| Formula | Symmetry | Case | Theory | Remark | Result |
|---|---|---|---|---|---|
| solid Sn(C7H11N2)2 (C7H11N2 has SMILES CN(C)Cc1ccc[n-]1) | - | molecular crystal, space group P21/c, 4 formula units per primitive cell | rev-vdW-DF2 | - | density 1.576 g/cm³; lattice constant along the unique axis 11.305 Å |
| hydroxylated monoclinic HfO2(-111), with 2.3 terminal OH and 2.3 bridging OH per nm² | - | surface O atom (bonded to 3 Hf, and to Hf of the adsorbate; 1.1 Å below the adsorbate-free surface's top heavy atom) beside the adsorbed product of the step O-HfI3* + H2O → O-HfI2(OH)* + HI (earlier: HfI4 binds at O-H and loses I as HI), coverage 0.76 per nm² | HSE06 ΔSCF on r²SCAN+rVV10 geometries | its lab check passed, but had no case like this; the product may have lower forms | core-level O 1s binding energy (from the vacuum level of the adsorbate-free surface, calibrated to one measured line) 535.52 eV; core-level O 1s binding-energy shift (relative to the substrate's own line) 0.33 eV |
| one added water molecule (whole or as two hydroxyls) in amorphous Ga-Zn oxide (Ga:Zn = 1:1) | - | at a site beside a void where it rests at charge 0 as two hydroxyls, with O bonded to Ga at 1.88 Å, Ga at 1.98 Å, and O bonded to Ga at 2.00 Å, Ga at 2.14 Å, Ga at 2.20 Å, Fermi level at the conduction band minimum, against water vapour | DD-PBE0 | a learned potential made the glass; not checked against measurements, and a related check on crystals missed; without dispersion; one site in one model | formation energy (charge 0) -0.31 eV |
| MoO(C6H6) adsorbed on Mo(110) | - | - | RPBE//rev-vdW-DF2 | the same calculation in rev-vdW-DF2 missed its lab check | formation energy (against Mo(s), CH4(g), H2O(g) and H2(g)) 6.02 eV |
| monolayer puckered GeS (free-standing) containing Cl_S | - | - | HSE06 | the same atoms are lower as another defect; a lower bound, as the guest's own compounds aren't counted; not checked against measurements | formation energy when neutral (Ge-rich, with Cl from Cl2 gas) 0.26 eV; formation energy when neutral (S-rich, with Cl from Cl2 gas) 0.71 eV |
| (101)-oriented Rh₂Si surface | Pnma | outer planes as cut: Rh/Rh/Si/Si at depths of 0.0/0.2/0.5/1.5 Å, axes: 5.5 × 3.9 × 7.4 Å | rev-vdW-DF2 | not checked against measurements | work function 4.8 eV |
| a-InGaZnO₄ | - | O atom (bonded to 1 In and 3 Zn; 2.57 Å from the defect) at an O vacancy holding two H (charge 0; as two H on metals; the missing O was bonded to 2 In, 1 Ga and 1 Zn; nearest metals Ga at 2.1 Å, In at 2.2 Å, Zn at 2.3 Å, In at 2.5 Å and Zn at 3.2 Å) | r²SCAN | not checked against measurements; a learned potential made the glass; with the core hole its sign may differ | initial-state O 1s binding-energy shift (relative to its element's mean in the defect-free film) 0.04 eV; initial-state O 1s binding-energy shift (relative to the same atom without the defect) 0.09 eV |
| Ru | P63/mmc | in compression along [2-1-10], other stresses relaxed | r²SCAN | - | true compressive stress (at 12% compressive strain) 97.8 GPa |